Formula; Case; Theory; Remark; Result
OH-terminated amorphous SiO2 (4.1 OH nm⁻²); "reaction O-H* + Hf(MeCp)2Me(OMe) → O-Hf(MeCp)2Me* + MeOH (Hf(MeCp)2Me(OMe) = methoxo(methyl)bis(methylcyclopentadienyl)hafnium) at a full inhibitor layer of butylphosphonic acid (bound by BuPO3H2 + OH* → PC4H10O3* + H2O; 3.4 per nm²), supercell area 1.45 nm², p_gas = 10 Pa"; transition-state theory on ωB97M-V//r²SCAN+rVV10; "not checked against measurements; a higher saddle may lie on the way; a spectator ligand has slipped on or left its metal; an unconfirmed saddle; one patch of a glass that a learned potential made; the separated products may be too high; the slab has a lower form; with estimated vibrations"; "base-10 logarithm of the per-site net rate in s⁻¹ at 150 °C, assuming no competing reactions -30.6; base-10 logarithm of the per-site net rate in s⁻¹ at 250 °C, assuming no competing reactions -25.7; base-10 logarithm of the per-site net rate in s⁻¹ at 350 °C, assuming no competing reactions -22.3"
N_O in low-density a-InGaZnO4 (5.24 g/cm³); O site, d(O–Zn) = 2.02, 2.04 Å and d(O–In) = 2.22, 2.23 Å in the pristine structure; r2SCAN; "a learned potential made the glass; not checked against measurements, and a related check on crystals missed; a single hole may be bound too weakly; one site in one model; includes a lasting rearrangement of the glass"; effective electron correlation energy (U) -0.12 eV